| Crystal | Space group | Case | experiment | Functional | Remark | Result |
|---|---|---|---|---|---|---|
| Li₂KBN₂ | I4/mmm | +1.5% biaxial strain in the (110) plane | - | LDA | - | computed smallest direct gap 3.752 eV |
| Ge₃Hf₃N₈ | P6̄ | -3% biaxial strain in the (0001) plane | - | HSE06@PBE | - | computed band gap 2.67 eV |
| Hf₂NiFeO₆ | R3 | +4.5% biaxial strain in the (0001) plane | - | PBEsol | - | net moment 0.60 μB per atom |
| SiO₂ | P1 | - | density 2.281 g/cm³ (α-tridymite, triclinic (pseudo-orthorhombic)) | PBEsol | - | lattice constant a 4.951 Å; lattice constant b 7.131 Å; lattice constant c 7.137 Å; density 1.913 g/cm³; mean distance to the nearest neighbour 1.631 Å; shortest distance from Si to its first shell of neighbours 1.620 Å |
| ZrNBr | - | atomically thin sheet | - | r²SCAN+rVV10 | - | electron affinity 4.39 eV |
| SnCu₂Co | P6̄m2 | - | - | PET-OMat-S (machine-learned potential) | not the ground state | lowest optical phonon at the zone centre (negative if imaginary) 103.7 cm⁻¹ |
| breithauptite (NiSb) | - | started as P63/mmc | - | r2SCAN | - | computed band gap 0.00 eV |
| ScAlN2 | C2/m | +3% biaxial strain in the (001) plane | - | LDA | - | energy relative to the unstrained cell 24.28 meV/atom; mean in-plane stress, positive in tension 12.72 GPa |